DFT results

Calculations on SiH₃Cl(ads) → SiH₂Cl(ads) + H(ads) on Si-terminated NbSi₂(101̄2), CH₃-precovered at 7.8 nm⁻² (1.53 nm² cell) with rev-vdW-DF2 (remark: not checked against measurements; the surface itself rearranges; the layer rearranges into a higher form than its reference, and a lower one may exist; may include a further rebuilding of the surface) yield a reaction energy (each species adsorbed separately) of -0.51 eV.